| crystal | symmetry | system | functional | remark | electron band mass [m_e] |
|---|---|---|---|---|---|
| NaMgVO4 | Cmcm, no. 63 | - | MS1 | - | 5.78 |
| ordered Sc0.875Al0.125N | I4/mmm, no. 139 | - | DFT-r2SCAN | - | 0.25 |
| B6P | R-3m, no. 166 | under an applied pressure of 10 GPa | DFT-PBEsol | - | 0.37 |
| BeSiBi2 | I-42d | - | DFT-r2SCAN | - | 0.15 |
| MgYInSiO6 | R3, no. 146 | - | DFT-PBEsol | - | 0.36 |
| GdYO2F2 | C2/m | - | DFT-PBEsol | doubtful | 7.22 |
| MgCu2GeSe4 | I-42m, no. 121 | - | DFT-HSE06 | - | 0.15 |
| Al2S2Se | I41md | - | DFT-r2SCAN | - | 0.40 |
| ScY2Ga2N5 | R3m, no. 160 | - | mBEEF | - | 0.23 |
| Ca3VO4 | P2/c, no. 13 | - | HISS | doubtful | 0.76 |
| Cs2MgPbSeS3 | Cm, no. 8 | - | DFT-r2SCAN | doubtful | 0.61 |
| Ga3Al4Sb7 | R3m, no. 160 | - | DFT (LDA) | - | 0.03 |
| GeSSe | P21/c, no. 14 | - | HSE06+D3(BJ) | - | 0.62 |
| CaTl2Br4 | C2/m, no. 12 | - | TASK | - | 0.72 |
| ordered Cs0.5K0.5S | Imm2, no. 44 | - | DFT-r2SCAN | - | 0.72 |
| LiBaScAs2 | I-4m2, no. 119 | - | DFT-r2SCAN | - | 0.44 |
| ScNaTe2 | R3m, no. 160 | - | DFT-PBEsol | - | 0.70 |
| Mg2HgZnTe3S | Cm, no. 8 | - | DFT-PBEsol | - | 0.11 |
| TiAuGa | F-43m, no. 216 | - | DFT-PBEsol | - | 0.69 |
| Na2ScPS4 | P2/m, no. 10 | - | DFT-PBEsol | - | 0.27 |
| SrAl2O4 | P21/m, no. 11 | - | DFT-r2SCAN | - | 1.19 |
| Sc2TeSeH2 | P-6m2, no. 187 | - | DFT-PBEsol | - | 0.20 |
| BaBiBO4 | C2/m, no. 12 | - | DFT (LDA) | - | 0.79 |
| LiBeZrAu | F-43m | - | AM05+SOC | - | 1.07 |